Calculated properties

crystal & space group & case & theory & remark & result \\
\hline
monoclinic barium vanadium oxide (Ba$_2$V$_3$O$_9$) & P2$_1$ & (001) face & r²SCAN+U & - & H adsorption energy at an anion site -0.68 eV \\
MgO & Fm-3m & ion: Ni2+, site: Mg & NEVPT2 & - & d–d excitation energy to the ³T_2(F) state of nickel(II) 1.163 eV; d–d excitation energy to the ³T_1(F) state of nickel(II) 1.98 eV; Ni(II) ³T1(P) d–d band energy 3.51 eV \\
monoclinic yttrium magnesium rhodium silicide (YMg$_{32}$Rh$_{31}$Si$_{32}$) & Cm & - & r2SCAN & - & mean atomic volume 15.5 Å^3/atom \\
anticotunnite Mg$_2$Si & - & S$_{\mathrm{i}}$ & r2SCAN & - & relaxation volume Ω$_{rel}$ of an interstitial sulfur atom 20.8 Å^3; ΔM$_{tot}$ of the cell on adding one S atom 0.00 μ_B \\
Ce2In & P63/mmc & - & r²SCAN+rVV10 & - & mean atomic volume 29.4 Å^3/atom \\
Sr2InGe & P21/m & - & r2SCAN & - & net spin moment 0.00 μB/atom \\
monoclinic bismuth indium sulfide (Bi$_3$InS$_6$) & P2$_1$/m & nonmagnetic calculation & r²SCAN+rVV10 & - & calculated direct band gap 1.51 eV \\
tetragonal SrTe$_3$O$_8$ & P4$_2$/m & - & G0W0@r²SCAN & - & calculated difference between the direct and fundamental G0W0 band gaps without excitonic effects 0.05 eV \\
rhombohedral bismuth telluride (Bi$_3$Te$_4$) & R$\bar{3}$m & (0001) face & LDA & - & workfunction 4.60 eV \\
rock-salt InN & Fm$\bar{3}$m & - & r²SCAN+rVV10 & - & G-modulus 113 GPa; modulus of elasticity 283 GPa \\
monoclinic AsS$_2$ & C2 & - & r2SCAN & - & mean atomic volume 25.4 Å^3/atom \\
rhombohedral Mg2 Mn1 O6 W1 & R3, rhombohedral & - & r²SCAN+rVV10 & - & maximum on-site magnetic moment 3.97 μ_B; saturation magnetization 0.00 T; energy of the lowest non-ferromagnetic order relative to the ferromagnetic state -14 meV per magnetic atom \\
orthorhombic manganese iron germanide (Mn$_3$FeGe$_2$) & Ibam & (010) face & r2SCAN & - & ΔE_O* (r2SCAN) 0.13 eV; ΔE_C* (r2SCAN) 3.09 eV; r2SCAN-calculated ΔΔE_ads(C − O) 2.96 eV \\
tetragonal mercury beryllium sulfide (Hg$_3$BeS$_4$) & I$\bar{4}$2m & - & a search for surface states (r²SCAN) & may differ on a face or cut of like energy & calculated extent of unoccupied surface states into the band gap 0.00 eV; calculated energy by which filled surface states extend into the bandgap 0.00 eV; calculated total in-gap energy width of surface states 0.00 eV \\
tetragonal Bi$_2$O$_2$Te & I4/mmm & P$_{\mathrm{i}}$ & a hydrogen-like model (on r²SCAN's band mass) & a hydrogen-like estimate & acceptor ionization energy ΔE$_A$ from the valence band edge 0.00 eV; depth of the deepest CTL from the closest band edge 0.00 eV \\
ScZr2Co & Pnma & (221) surface, no spin & r2SCAN & - & surface energy σ 1.70 J m⁻² \\